First-principles data

PbBePAs (I212121, no. 24) | PBEsol | lowest zone-center optical phonon frequency (negative if imaginary): 60.73 cm⁻¹
In2KClBr2 (I4/mmm, no. 139) | PET-MAD-S 1.6 (machine-learned potential) | V/N: 34.8 A^3/atom
W2GaCuO8 (C2/c, no. 15) | HSE06 | ω_max(Γ) of the simulation cell: 925.0 cm⁻¹
ordered NaBa0.5Sr0.5Sb (P-4m2, no. 115) | HSE06 | V/N: 39.2 A^3/atom
AgCaSCl (R-3m, no. 166) | r2SCAN+D3(BJ) | lowest zone-center optical phonon frequency (negative if imaginary): 54.64 cm⁻¹
W3Mo3SnGe (R3) | HSE06 | theoretical energy gap: 0.00 eV
Au2SnBi2 (P21/m) | PBEsol | compression modulus: 68 GPa
Cu3Ag3Al2 (P-62m), on the lattice of Au3Ag3Al2 | optB88-vdW | density of states within about 0.2 eV of the Fermi energy: 0.262 states/eV per atom
NiPdZrGe (F-43m, no. 216) | HSEsol | V/N: 14.8 A^3/atom
C11b PdTi2, uniaxial strain ε = -2.25% along [100] | r2SCAN | lowest zone-center optical phonon frequency (negative if imaginary): 151.3 cm⁻¹
ordered Sn0.4Si0.6 (Imm2, no. 44) | optB88-vdW | density of states within about 0.4 eV of the Fermi energy: 0.090 states/eV per atom
AlWTaTi (P4mm, no. 99) | PBEsol | direction-averaged ρλ: 18.14 10⁻¹⁶ Ω m² | (ρλ)_ab: 16.88 10⁻¹⁶ Ω m² | ρ × λ parallel to the c axis: 21.32 10⁻¹⁶ Ω m² | Poisson's ratio (Voigt–Reuss–Hill average): 0.302 | polycrystalline longitudinal elastic wave velocity vl: 5.008 km s⁻¹ | polycrystalline transverse sound velocity: 2.667 km s⁻¹
ordered HgSe0.25Te0.75 (Amm2, no. 38), at the lattice parameters of Cd4SeTe3 | PBEsol | theoretical energy gap: 0.00 eV
ordered Mg0.2Zn0.8S0.8Te0.2 (R3m, no. 160), at the lattice parameters of CdZn4S4Te | HSEsol+SOC | theoretical Eg (direct): 0.743 eV
AlGaCdSSe3 (P1, no. 1), (001) in-plane biaxial strain of +1% | SevenNet-0 (machine-learned potential) (remark: without LO-TO splitting) | ω_max(Γ): 381 cm⁻¹
Y2O2BrI (P4mm) | r2SCAN+D3(BJ) | enthalpy of formation: -3.27 eV/atom